Simulation summary

crystal & symmetry & case & theory & remark & result \\
\hline
Ni7 O8 & No. 225 & - & r2SCAN+U & - & net moment 0.00 μB/atom \\
NbVInC & P63mc & (10-12) surface & DFT (PBEsol) & - & surface energy 2.18 J/m2 \\
K6ZnSe4 & P63mc & - & r2SCAN meta-GGA & - & volume 32.2 Å³/atom \\
Ti4ZnBi2 & I4/mcm & - & r2SCAN meta-GGA & - & net moment 0.71 μB/atom \\
Cu2 Ga2 Se1 Te3 & No. 5 & - & Boltzmann equation in r2SCAN+rVV10 & - & share of the lattice thermal conductivity that is tunnelling between modes at 300 K by the Boltzmann equation in r2SCAN 0.82 %; ratio of the best direction's lattice thermal conductivity to the worst's at 300 K by the Boltzmann equation in r2SCAN 1.06; lattice thermal conductivity in its worst direction at 300 K by the Boltzmann equation in r2SCAN 9.77 W/(m K); mean width of the phonons, as a share of their frequency, at 300 K by the Boltzmann equation in r2SCAN 1.30 %; mean lattice thermal conductivity at 300 K by the Boltzmann equation in r2SCAN 9.99 W/(m K) \\
In1 Sc1 Te3 & No. 12 & - & r2SCAN meta-GGA & - & net moment 0.00 μB/atom \\
Cd1 Mg1 P4 Sn2 & No. 82 & - & perturbation theory (r2SCAN) & - & electronic permittivity, as AMSET was given it 9.2 \\
Mg3 Mn1 Te4 & No. 115 & - & Boltzmann equation in r2SCAN & without scattering by spins & ratio of the best direction's lattice thermal conductivity to the worst's at 300 K by the Boltzmann equation in r2SCAN 1.03; lattice thermal conductivity in its worst direction at 300 K by the Boltzmann equation in r2SCAN 11.86 W/(m K); mean lattice thermal conductivity at 300 K by the Boltzmann equation in r2SCAN 12.09 W/(m K); mean lattice thermal conductivity in r2SCAN at 300 K in grains of 50 nm 3.7 W/(m K) \\
Ag1 Te2 & No. 205 & - & HSE06 hybrid DFT & - & calculated band gap 0.00 eV \\
Al1 Cd1 Sb1 Te1 & No. 160 & - & Boltzmann equation in r2SCAN+rVV10 & - & share of the lattice thermal conductivity that is tunnelling between modes at 300 K by the Boltzmann equation in r2SCAN 0.46 %; ratio of the best direction's lattice thermal conductivity to the worst's at 300 K by the Boltzmann equation in r2SCAN 1.38; lattice thermal conductivity in its worst direction at 300 K by the Boltzmann equation in r2SCAN 6.55 W/(m K); mean width of the phonons, as a share of their frequency, at 300 K by the Boltzmann equation in r2SCAN 0.99 %; mean lattice thermal conductivity in r2SCAN with dispersion forces at 300 K 8.21 W/(m K) \\
barium digermanate & No. 64 & - & strained cells' stresses (r2SCAN) & - & longitudinal modulus, as AMSET was given it 197 GPa \\
Ag5Au4Zn2 & P-1 & (021) surface & r2SCAN meta-GGA & - & surface energy 0.90 J/m2 \\
Nb3 Si2 & No. 127 & - & r2SCAN+rVV10 & - & plasma frequency along a 4.45 eV; plasma frequency along b 4.45 eV; plasma frequency along c 3.03 eV; highest plasma frequency of any direction 4.45 eV \\
PtIn6Ga2O8 & Fm-3m & - & r2SCAN meta-GGA & - & net moment 0.00 μB/atom \\
yttrium heptatantalate (10-10) surface & No. 188 & - & r2SCAN meta-GGA & - & surface energy 1.21 J/m2 \\
As3 Na5 Si1 & No. 14 & - & derived from AMSET without the carriers' screening of phonons (r2SCAN's bands fitted to HSE06's, with spin-orbit coupling), and from the phonons' Boltzmann equation (r2SCAN) & - & peak figure of merit with holes at 600 K for the lattice scaled from 300 K 0.323 \\
Bi5 O12 Sr3 & No. 230 & - & r2SCAN, with independent particles & - & film's extinction coefficient k at 248 nm 0.58; film's refractive index n at 248 nm 2.11 \\
Bi5 Ca2 Rh3 & No. 36 & - & r2SCAN+rVV10 & - & volume 23.6 Å³/atom \\
Li5 Mn6 O12 & No. 1 & - & r2SCAN+U & - & net moment 0.00 μB/atom \\
Al2 Si1 Te1 & No. 122 & - & HSE06 hybrid DFT & - & calculated least direct gap 1.59 eV; density 3.30 g/cm³; energy above competing phases 36 meV/atom \\
Cd2 Se3 Zn1 & No. 44 & - & r2SCAN's bands fitted to HSE06's (with spin-orbit coupling) & - & band gap of the bands used, in HSE06 with spin-orbit coupling 1.60 eV \\
La1 S6 Y3 (30-1) surface & No. 11 & - & r2SCAN+rVV10 & - & ionization energy 6.25 eV \\
Be1 Hg2 Te3 & No. 36 & - & r2SCAN meta-GGA & without LO-TO splitting & top optical phonon 433 cm-1 \\
Hg2 Mg3 Na1 & No. 51 & - & r2SCAN meta-GGA & - & shear modulus 19 GPa; Young's modulus 48 GPa \\